Simulation summary

rhombohedral CsRb(N$_3$)$_2$ (space group R$\bar{3}$m); DFT-HSE06; calculated smallest direct band-gap energy E$_g$,dir: 5.03 eV; calculated band gap including spin-orbit coupling: 5.02 eV
tetragonal Rb$_2$LuInF$_6$ (space group I4/m); DFT-HSE06; calculated smallest direct band-gap energy E$_g$,dir: 4.88 eV
CsLa(CN2)2 (space group R-3m); DFT-HSE06; calculated smallest direct band-gap energy E$_g$,dir: 4.16 eV
SbO2F (space group Cc); DFT-HSE06; calculated smallest direct band-gap energy E$_g$,dir: 3.33 eV